Calculated properties

## Ag1 Sn2 Sr2 in C2/m
r²SCAN results
elastic constant C11: 71.3 GPa
elastic constant C12: 25.1 GPa
elastic constant C13: 19.7 GPa
elastic constant C22: 83.9 GPa
elastic constant C23: 27.3 GPa
elastic constant C33: 72.9 GPa

## Ho2 Ni12 P7 in P-6
r²SCAN results
unscreened plasma energy of the conduction electrons: 1.92 eV
unscreened plasma energy (minimum over polarisation directions): 1.22 eV
ħω of the lowest plasmon: 19.93 eV
localized surface plasmon resonance quality factor −ε1/ε2 at 633 nm: 0.01
solar absorptance of an opaque sample: 46 %
T_lum (film thickness 10 nm): 33 %

## Gd1 Os2 Si2 in I4/mmm
r²SCAN results
ε″ (interband, 0.5 eV): 33
ε″ (interband, 0.75 eV): 31
ε″ (interband, 1 eV): 21
ε″ (interband, 1.25 eV): 16
ε″ (interband, 1.5 eV): 12
ε″ (interband, 2 eV): 9.3

## Ge2 Si2 Sr3 in C2/m
r²SCAN results
PDOS(EF) of strontium 4d orbitals per eV per atom of Sr: 0.24
PDOS(EF) of germanium 4s orbitals per eV per atom of Ge: 0.012
PDOS(EF) of germanium 4p orbitals per eV per atom of Ge: 0.20
PDOS(EF) of silicon 3p orbitals per eV per atom of Si: 0.28

## Cu5 Pt5 Y2 in Pmmm
r²SCAN results
product of resistivity and electron mean free path along the least favourable axis: 20.7 ×10⁻¹⁶ Ω m²

## Cr1 Rh1 V3 in C2/m
r²SCAN results
V–Cr nearest-neighbor distance: 2.47 angstrom
first-neighbor distance r(V–V): 2.51 angstrom
V–Rh nearest-neighbor distance: 2.56 angstrom

## Zn5Al4 in I4/mmm
r²SCAN results
mean Bader charge on zinc atoms: -0.33 e
mean Bader charge on aluminum atoms: 0.41 e

## Mo2 Ti1 V1 in F-43m
r²SCAN results
enthalpy of formation: -0.1 eV/atom

## Ta1 Zn3 in Pm-3m
r²SCAN results
400–700 nm absorption cross section per volume of a sphere in water in the small-particle limit: 13 μm²/μm³
700–1350 nm absorption cross section per volume of a sphere in water in the small-particle limit: 8.1 μm²/μm³

## C7H10N2O2 in P-1
r2SCAN+rVV10 results
average electron effective mass: 6.00 m_e

## Cl6 Co1 Cs1 Rh1 in C2
r2SCAN+U+rVV10 results
n(Cs 5p) per atom summed over filled states: 6.0
centre of gravity of the occupied Cs 5p states with respect to the top of the valence band: -7.14 eV
n(Co 3d) per atom summed over filled states: 7.2
centre of gravity of the occupied Co 3d states with respect to the top of the valence band: -3.30 eV
n(Rh 4d) per atom summed over filled states: 7.6
centre of gravity of the occupied Rh 4d states with respect to the top of the valence band: -2.01 eV

## Bi2 Fe1 Gd6 in P-62m
r2SCAN+rVV10 results
unsigned on-site spin magnetic moment (Gd, w/ SOC): 7.44 μB
unsigned on-site spin magnetic moment (Fe, w/ SOC): 2.77 μB
total spin mag. moment incl. SO coupling: 45.97 μB per formula unit

## Pd1 Ru1 Y2 in P4/mmm
r²SCAN results
Y–Pd nearest-neighbor distance: 2.98 angstrom
Y–Ru nearest-neighbor distance: 2.98 angstrom

## Co1 Ir1 Mn2 in I-4m2
r²SCAN results
magnetic moment per atom: 0.5 Bohr magnetons per atom

## Ca1 O8 P2 Zr1 in C2/m
r²SCAN results
b-axis electron effective mass: 1.1 m_e
conduction-band effective mass at 15° from the c axis: 2.9 m_e
electron effective mass at 15° from the normal to the bc plane: 3.5 m_e

## Br8 K1 Rb2 U1 in P2/m
r2SCAN+U shifted to the HSE06 gap results
index of refraction for b-polarized light (589 nm): 1.56
RI at 589 nm (vibration direction 32° from a): 1.60
n(589 nm) at 38° from c: 1.73

## Pd1 Pt4 Se8 in R-3m
r²SCAN results
DOS at EF with SOC: 0.16 per eV per atom

## Er1 K1 S2 in R-3m
r2SCAN+rVV10 results
B/G: 1.53
longitudinal acoustic velocity: 4.63 km s⁻¹
transverse speed of sound: 2.74 km s⁻¹
average sound velocity: 3.03 km s⁻¹
characteristic Debye temperature Θ: 309 K
minimum lattice thermal conductivity κ_min: 0.66 W/m-K

## Ba6 Br3 Cl1 Ge2 in C2/m
r2SCAN+rVV10 results
n(Br 4p) per atom summed over filled states: 5.8
EF-referenced center of mass of the occupied Br 4p partial DOS: -5.45 eV
n(Cl 3p) per atom summed over filled states: 5.8
EF-referenced center of mass of the occupied Cl 3p partial DOS: -6.24 eV

## MgAlF5·2H2O in Imma
r²SCAN results
mh* along b: 3.8 m_e
c-axis hole effective mass: 23 m_e
hole mass along the a-axis: 34 m_e

## Ga4 Ti5 Zn1 in P4/mmm
r²SCAN results
enthalpy of formation: -0.5 eV/atom

## CuGeO3 in P21/c
r²SCAN results
average electron effective mass: 9.40 m_e

## Eu1 Ge2 O7 Th1 in C2
r²SCAN results
Ge–O nearest-neighbor distance: 1.74 angstrom
Th–O nearest-neighbor distance: 2.30 angstrom
Eu–O nearest-neighbor distance: 2.45 angstrom

## C1 Co1 La1 in P2_1/c
r²SCAN results
electric field gradient Vzz at La: -5.95 ×10²¹ V/m²
electric field gradient asymmetry η at the lanthanum nucleus: 0.47
modulus of the lanthanum nuclear quadrupole coupling e²Qq/h: 29.6 MHz
highest NQR transition frequency for La: 6.21 MHz
electric field gradient Vzz at Co: 8.56 ×10²¹ V/m²
electric field gradient asymmetry η at the cobalt nucleus: 0.12